Computed values

r2SCAN meta-GGA predicts that In₄B₂P₃As₃ (P3m1, No. 156) (at 4 GPa) has an a of 3.871 Å, a cell length c of 19.55 Å, a ρ of 5.227 g/cc, an average nearest-neighbour interatomic distance of 2.274 Å and an average distance from the B site to its 4 nearest neighbors of 2.215 Å. r2SCAN meta-GGA predicts that In₅N₂As₂Sb (R3m, No. 160) has an a of 4.037 Å, a cell length c of 51.08 Å, a ρ of 6.038 g/cc and an average nearest-neighbour interatomic distance of 2.380 Å. HSE06 hybrid DFT gives ZnTeO₄ (P2/c, No. 13) an a of 4.721 Å, a lattice parameter b of 5.676 Å, a cell length c of 5.037 Å, a ρ of 6.343 g/cc, an average nearest-neighbour interatomic distance of 1.907 Å and a β (conventional cell) of 94.67 deg. r2SCAN meta-GGA gives NaLi₂AcP₂ (P3̄m1, No. 164) (-3% biaxial strain in the (0001) plane) an a of 4.275 Å, a cell length c of 7.372 Å, a ρ of 4.638 g/cc, an average nearest-neighbour interatomic distance of 2.676 Å, a d_min(P–first shell) of 2.557 Å and a longest P–X distance (X = first-shell neighbor) of 3.134 Å. HSE06 hybrid DFT predicts that Cu₂MnSiSe₄ (I4̄2m, No. 121) (+0.8% biaxial strain in the (001) plane) has an a of 5.725 Å, a cell length c of 10.86 Å, a ρ of 4.907 g/cc, an average nearest-neighbour interatomic distance of 2.369 Å, a d_min(Se–first shell) of 2.296 Å and a longest Se–X distance (X = first-shell neighbor) of 2.593 Å. r2SCAN meta-GGA gives YNbN₂ (P6₃/mmc, No. 194) an a of 3.188 Å, a cell length c of 11.06 Å, a ρ of 7.156 g/cc, an average nearest-neighbour interatomic distance of 2.280 Å, a d_min(Nb–first shell) of 2.256 Å and a longest Nb–X distance (X = first-shell neighbor) of 2.256 Å. HSE06 hybrid DFT predicts that NaY₂AgSe₄ (P2/m, No. 10) (-2% uniaxial strain along [010]) has an a of 7.226 Å, a lattice parameter b of 4.045 Å, a cell length c of 7.172 Å, a ρ of 5.247 g/cc, an average nearest-neighbour interatomic distance of 2.877 Å and a d_min(Se–first shell) of 2.843 Å. DFT (PBEsol) gives Ca₂Bi₃ (C2/m, No. 12) an a of 9.047 Å, a lattice parameter b of 9.002 Å, a cell length c of 4.379 Å, a ρ of 7.498 g/cc, an average nearest-neighbour interatomic distance of 3.249 Å and a mean Ca–neighbor distance (8 nearest neighbors) of 3.377 Å. r2SCAN meta-GGA predicts that TaW (Cmmm, No. 65) has an a of 3.233 Å, a lattice parameter b of 4.611 Å, a cell length c of 4.522 Å, a ρ of 17.97 g/cc and an average nearest-neighbour interatomic distance of 2.779 Å. r2SCAN meta-GGA predicts that Co₂GaAl (P4/mmm, No. 123) has an a of 2.837 Å, a cell length c of 5.654 Å, a ρ of 7.832 g/cc and an average nearest-neighbour interatomic distance of 2.454 Å. HSE06 hybrid DFT predicts that RaCd₂Sb₂ (P3̄m1, No. 164) (at 6 GPa) has an a of 4.671 Å, a cell length c of 7.987 Å, a ρ of 7.639 g/cc, an average nearest-neighbour interatomic distance of 2.947 Å, a d_min(Sb–first shell) of 2.826 Å and a longest Sb–X distance (X = first-shell neighbor) of 2.907 Å. Experiment gives MgTe (wurtzite, P63mc) a density of 3.85 g/cm³. r2SCAN meta-GGA predicts that MgTe (Fm3̄m, No. 225) has an a of 5.949 Å, a ρ of 4.792 g/cc, an average nearest-neighbour interatomic distance of 2.975 Å and a mean Te–neighbor distance (6 nearest neighbors) of 2.975 Å. r2SCAN+rVV10 predicts that ZrMoSe₃Te (P3m1, No. 156) has an a of 3.517 Å, a cell length c of 13.46 Å, a ρ of 6.353 g/cc, an average nearest-neighbour interatomic distance of 2.650 Å, a d_min(Mo–first shell) of 2.580 Å and a longest Mo–X distance (X = first-shell neighbor) of 2.581 Å. r2SCAN meta-GGA predicts that Hg2Cd2Se3Te (Pm) (+1.5% biaxial strain in the (100) plane) has an a of 7.141 Å, a lattice parameter b of 4.494 Å, a cell length c of 7.798 Å, a ρ of 6.573 g/cc, an average nearest-neighbour interatomic distance of 2.695 Å and a d_min(Se–first shell) of 2.650 Å. r2SCAN meta-GGA gives Ca4NPTe (Cmcm) an a of 6.624 Å, a lattice parameter b of 15.37 Å, a cell length c of 6.640 Å, a ρ of 3.270 g/cc, an average nearest-neighbour interatomic distance of 2.582 Å and a mean Te–neighbor distance (9 nearest neighbors) of 3.266 Å. DFT (PBEsol) predicts that ScAu₂Zn (P4/mmm, No. 123) has an a of 3.254 Å, a cell length c of 6.450 Å, a ρ of 12.26 g/cc and an average nearest-neighbour interatomic distance of 2.785 Å. r2SCAN+D3(BJ) predicts that SbI₃Br₂Cl₆ (P1̄, No. 2) has an a of 7.194 Å, a lattice parameter b of 7.336 Å, a cell length c of 7.740 Å, a ρ of 3.621 g/cc, an average nearest-neighbour interatomic distance of 2.474 Å and a d_min(Br–first shell) of 2.507 Å. r2SCAN meta-GGA gives FrRbAg2Te2 (C2/m) an a of 8.372 Å, a lattice parameter b of 4.838 Å, a cell length c of 10.91 Å, a ρ of 5.857 g/cc, an average nearest-neighbour interatomic distance of 3.162 Å and a mean Te–neighbor distance (3 nearest neighbors) of 2.792 Å. r2SCAN meta-GGA predicts that Al₂B₆N₅P₃ (P3m1, No. 156) (-3% biaxial strain in the (0001) plane) has an a of 2.864 Å, a cell length c of 19.85 Å, a ρ of 3.318 g/cc, an average nearest-neighbour interatomic distance of 1.687 Å, a d_min(N–first shell) of 1.562 Å and a longest N–X distance (X = first-shell neighbor) of 1.868 Å. HSE06 hybrid DFT predicts that Cs₂YbCl₄ (I4/mmm, No. 139) (at 3 GPa) has an a of 5.248 Å, a cell length c of 16.68 Å, a ρ of 4.197 g/cc, an average nearest-neighbour interatomic distance of 2.825 Å, a d_min(Cl–first shell) of 2.624 Å and a longest Cl–X distance (X = first-shell neighbor) of 2.708 Å. r2SCAN meta-GGA predicts that Hf₂AlSiGe (Imm2, No. 44) has an a of 3.836 Å, a lattice parameter b of 7.775 Å, a cell length c of 5.735 Å, a ρ of 9.409 g/cc and an average nearest-neighbour interatomic distance of 2.586 Å. HSE06 hybrid DFT gives Sc₂GaAlN₄ (P3m1, No. 156) an a of 3.323 Å, a cell length c of 10.51 Å, a ρ of 4.009 g/cc and an average nearest-neighbour interatomic distance of 1.974 Å. r2SCAN meta-GGA predicts that CaGeTe₂ (R3̄m, No. 166) (at 1 GPa) has an a of 4.339 Å, a cell length c of 21.57 Å, a ρ of 5.212 g/cc, an average nearest-neighbour interatomic distance of 3.051 Å, a d_min(Ca–first shell) of 3.153 Å and a longest Ca–X distance (X = first-shell neighbor) of 3.153 Å. r2SCAN meta-GGA predicts that MgGaNO (Pca2₁, No. 29) has an a of 5.605 Å, a lattice parameter b of 6.443 Å, a cell length c of 5.193 Å, a ρ of 4.393 g/cc and an average nearest-neighbour interatomic distance of 1.945 Å.